First-principles data

Ru₄W [Cmcm, orthorhombic]
functional: r2SCAN
net spin moment: 0.00 μ_B/atom

MnFeHfN3 [Pc]
functional: r2SCAN
net spin moment: 0.00 μ_B/atom